* F-terminated amorphous Al2O3 (7.2 F nm⁻²), surface Al atom (bonded to F and 3 O, and to F of the adsorbate; 1.3 Å below the adsorbate-free surface's top heavy atom) beside reacted XeF2 (split into Xe (with no bond to the surface) and 2 × F (on Al)), θ = 0.90 nm⁻²: PBEsol ΔSCF on r2SCAN+rVV10 geometries (remark: its lab check passed, but had no case like this; one small patch, and a learned potential made the glass; the surface is metastable, as it has a lower form; other products may be lower) Al 2p3/2 BE shift from the substrate signal 0.34 eV